Calculated properties

W(110) (clean surface), bis(tert-butylimido)bis(dimethylamido)molybdenum adsorbed on a full inhibitor layer of bis(dimethylamino)dimethylsilane (bound by SiMe2(NMe2)2 → SiC4H12N* + C2H6N*; 1.3 per nm²), less one molecule per cell,, 1.48 nm² cell
functional: r2SCAN+rVV10
nearest-neighbour distance from the molecule's H to surface W: 2.46 Å
vertical position of the precursor's Mo atom relative to the topmost non-hydrogen atom of the unperturbed layer, positive above: 2.1 Å
net Bader charge of the adsorbed molecule: -0.06 e